Calculated properties

r2SCAN+rVV10//rev-vdW-DF2 predicts that the surface reaction CH3OH_ads → CH2OH_ads + H_ads on Ir(111) with 13.6 × 10¹⁴ cm⁻² of preadsorbed F (surface cell area 1.03 nm²) (remark: not checked against measurements) has a reaction energy E_rxn, non-interacting separate adsorbates of -0.06 eV.